Simulation summary

Within r2SCAN, RuAsP (space group P2/m) (remark: without LO-TO splitting) is found to have a top zone-centre optical mode of 444 cm^-1.